Ge3C in R-3m was studied in PET-OMat-S (machine-learned potential), where its bulk modulus K equals 82 GPa.